Computed values

Within harmonic transition-state theory on rev-vdW-DF2, the reaction Ru(CH2CHCHCH2)(PhEt)* + O* → Ru(CH2CHCHCH2)* + cyclo[C(CH2CH3)CH(O)CHCHCHCH]* on Ru(10-15) precovered with 5.9 O per nm² (1.69 nm² cell, PhEt: ethylbenzene) (remark: this method missed its lab check on clean surfaces' barriers; the layer rearranges into a higher form than its reference, and a lower one may exist; the search may have missed a lower arrangement of the layer; only an estimate, as no saddle converged; may be too fast, as any rise to the separated fragments isn't counted) is found to have a log10 of the forward rate constant in s⁻¹ (200 °C, per site at unit coverages) of -2.7, a log10 of the forward rate constant in s⁻¹ (300 °C, per site at unit coverages) of 0.1 and a log10 of the forward rate constant in s⁻¹ (400 °C, per site at unit coverages) of 2.0. The band of the wag of H bonded to Ge and Si (mixed with the torsion of GeH2 bonded to Ge; one mode per cell) at the reacting site after the step Ge2H6(g) → Ge2H5* + H* (at neighbouring atoms of two dimers in one row (bare Si and bare Si)) on bare silicon (001) surface with a 2×1 reconstruction (in-plane cell area of 2.4 nm²) was studied in r2SCAN+rVV10 (remark: not checked against measurements; the product may have lower forms), where its infrared intensity (per cell, field normal to the surface) equals 1.4 km/mol. Within r2SCAN, an O atom (bonded to 2 In, 1 Ga and 1 Zn; 2.76 Å from the defect) at an O vacancy with one H 6.0 Å away (charge -1; as H on metal; the missing O was bonded to 1 In and 2 Ga; the metals nearest to the vacant site are In at 2.0 Å, Zn at 2.3 Å, Ga at 2.5 Å, Ga at 3.0 Å and In at 3.1 Å) in a-InGaZnO (In:Ga:Zn = 2:3:1) (remark: such values missed their lab check; a learned potential made the glass; it may ionize in a larger cell; metals trap two of the electrons, and in HSE06 such forms are almost never as stable as charge +1) is found to have a quadrupole coupling C_Q of ¹⁷O of 3.14 MHz and a field-gradient asymmetry η of 0.69. Within r2SCAN+rVV10, the band of the rock of CH2 bonded to two C (the lower in wavenumber of 2 such; 2 modes per cell) at the reacting site after the step Ru(EtCp)2 → C14H17Ru* + H* (Ru(EtCp)2 dissociates at a C-H bond of an ethyl's CH3) on uncovered (111) face of iridium (in-plane cell area of 1.0 nm²) (remark: the product may have lower forms) is found to have a share of the named motion in the band of 29 %.